{"compound": "the reaction Mo(N(CH3)2)4* → Mo(N(CH3)2)3* + N(CH3)2* on Mo(110) precovered with 11.4 H per nm²", "system": "1.75 nm² cell", "method": "rev-vdW-DF2", "remark": "this method missed its lab check on clean surfaces' barriers", "ETS − EIS, with the adsorbed reactant as initial state [eV]": 0.15, "ETS relative to the gas-phase reactant [eV]": -2.77, "coverage-induced shift of the transition-state energy from its clean-surface value, both relative to the gas phase [eV]": 1.19}
{"compound": "bond scission of adsorbed SiF2 that gives SiF* and F* on ruthenium (0001)", "method": "rev-vdW-DF2", "remark": "this method missed its lab check", "ETS − EIS, with the adsorbed reactant as initial state [eV]": 0.99, "ETS relative to the gas-phase reactant [eV]": -1.77}